Computed values

formula & space group & case & functional & result & lab value \\
\hline
Ir2AlGe2 & No. 164 & element: Ge & PBEsol, harmonic & lowest Γ-point optical phonon frequency (PBEsol, negative if imaginary) 110 cm^-1; PBEsol wavenumber of the highest mode at q = 0 with no LO-TO correction 332 cm^-1; PBEsol frequency of the softest cell-doubling mode (negative values denote imaginary modes) 53 cm^-1; PBEsol minimum phonon frequency ω_min (negative if imaginary, otherwise set to 0) 0 cm^-1; highest phonon frequency calculated with PBEsol 350 cm^-1; centroid of the PBEsol phonon density of states 167 cm^-1 & - \\
KAlTe2 & No. 122 & - & PBEsol, harmonic & lowest Γ-point optical phonon frequency (PBEsol, negative if imaginary) 33 cm^-1; PBEsol wavenumber of the highest mode at q = 0 with no LO-TO correction 332 cm^-1; PBEsol frequency of the softest cell-doubling mode (negative values denote imaginary modes) -24 cm^-1; PBEsol minimum phonon frequency ω_min (negative if imaginary, otherwise set to 0) -24 cm^-1; highest phonon frequency calculated with PBEsol 354 cm^-1 & - \\
Ac3RuIr2Sn3 & P-62m & - & PBEsol, harmonic & lowest Γ-point optical phonon frequency (PBEsol, negative if imaginary) 65 cm^-1; PBEsol wavenumber of the highest mode at q = 0 with no LO-TO correction 183 cm^-1; PBEsol frequency of the softest cell-doubling mode (negative values denote imaginary modes) 43 cm^-1; PBEsol minimum phonon frequency ω_min (negative if imaginary, otherwise set to 0) 0 cm^-1; highest phonon frequency calculated with PBEsol 187 cm^-1; centroid of the PBEsol phonon density of states 101 cm^-1 & - \\
NaTlI2 & I4/mcm & element: Tl & PBEsol, harmonic & lowest Γ-point optical phonon frequency (PBEsol, negative if imaginary) 25 cm^-1; PBEsol wavenumber of the highest mode at q = 0 with no LO-TO correction 156 cm^-1; PBEsol frequency of the softest cell-doubling mode (negative values denote imaginary modes) 6 cm^-1; PBEsol minimum phonon frequency ω_min (negative if imaginary, otherwise set to 0) 0 cm^-1; highest phonon frequency calculated with PBEsol 171 cm^-1; centroid of the PBEsol phonon density of states 67 cm^-1 & - \\
NaMgP & No. 129 & element: Na, at: M & PBEsol, harmonic & lowest Γ-point optical phonon frequency (PBEsol, negative if imaginary) 85 cm^-1; PBEsol wavenumber of the highest mode at q = 0 with no LO-TO correction 358 cm^-1; PBEsol frequency of the softest cell-doubling mode (negative values denote imaginary modes) 47 cm^-1; PBEsol minimum phonon frequency ω_min (negative if imaginary, otherwise set to 0) 0 cm^-1; highest phonon frequency calculated with PBEsol 378 cm^-1; centroid of the PBEsol phonon density of states 200 cm^-1 & - \\
Li2CuCoO4 & No. 166 & - & PBEsol, harmonic & lowest Γ-point optical phonon frequency (PBEsol, negative if imaginary) 73 cm^-1; PBEsol wavenumber of the highest mode at q = 0 with no LO-TO correction 576 cm^-1; PBEsol frequency of the softest cell-doubling mode (negative values denote imaginary modes) 49 cm^-1; PBEsol minimum phonon frequency ω_min (negative if imaginary, otherwise set to 0) 0 cm^-1; highest phonon frequency calculated with PBEsol 577 cm^-1; centroid of the PBEsol phonon density of states 368 cm^-1 & - \\
NaLiF2 & No. 166 & - & PBEsol, harmonic & lowest Γ-point optical phonon frequency (PBEsol, negative if imaginary) 185 cm^-1; PBEsol wavenumber of the highest mode at q = 0 with no LO-TO correction 459 cm^-1; PBEsol frequency of the softest cell-doubling mode (negative values denote imaginary modes) 98 cm^-1; PBEsol minimum phonon frequency ω_min (negative if imaginary, otherwise set to 0) 0 cm^-1; highest phonon frequency calculated with PBEsol 562 cm^-1; centroid of the PBEsol phonon density of states 256 cm^-1 & - \\
TaAu2 & No. 191 & element: Au & PBEsol, harmonic & lowest Γ-point optical phonon frequency (PBEsol, negative if imaginary) 47 cm^-1; PBEsol wavenumber of the highest mode at q = 0 with no LO-TO correction 179 cm^-1; PBEsol frequency of the softest cell-doubling mode (negative values denote imaginary modes) 42 cm^-1; PBEsol minimum phonon frequency ω_min (negative if imaginary, otherwise set to 0) 0 cm^-1; highest phonon frequency calculated with PBEsol 191 cm^-1; centroid of the PBEsol phonon density of states 120 cm^-1 & - \\
Li3UO4 & No. 139 & - & PBEsol, harmonic & lowest Γ-point optical phonon frequency (PBEsol, negative if imaginary) 171 cm^-1; PBEsol wavenumber of the highest mode at q = 0 with no LO-TO correction 598 cm^-1; PBEsol frequency of the softest cell-doubling mode (negative values denote imaginary modes) 66 cm^-1; PBEsol minimum phonon frequency ω_min (negative if imaginary, otherwise set to 0) 0 cm^-1; highest phonon frequency calculated with PBEsol 749 cm^-1; centroid of the PBEsol phonon density of states 312 cm^-1 & - \\
Li4Ag2Te3 & No. 164 & element: Ag & PBEsol, harmonic & lowest Γ-point optical phonon frequency (PBEsol, negative if imaginary) 5 cm^-1; PBEsol wavenumber of the highest mode at q = 0 with no LO-TO correction 338 cm^-1; PBEsol frequency of the softest cell-doubling mode (negative values denote imaginary modes) -11 cm^-1; PBEsol minimum phonon frequency ω_min (negative if imaginary, otherwise set to 0) -11 cm^-1; highest phonon frequency calculated with PBEsol 373 cm^-1 & - \\
SnO2 & C2/m & - & PBEsol, harmonic & lowest Γ-point optical phonon frequency (PBEsol, negative if imaginary) 101 cm^-1; PBEsol wavenumber of the highest mode at q = 0 with no LO-TO correction 730 cm^-1; PBEsol frequency of the softest cell-doubling mode (negative values denote imaginary modes) 36 cm^-1; PBEsol minimum phonon frequency ω_min (negative if imaginary, otherwise set to 0) 0 cm^-1; highest phonon frequency calculated with PBEsol 730 cm^-1; centroid of the PBEsol phonon density of states 367 cm^-1 & SnO2 (rutile, P42/mnm): highest zone-centre phonon = 776 cm⁻¹ (single crystal, B2g, Raman) \\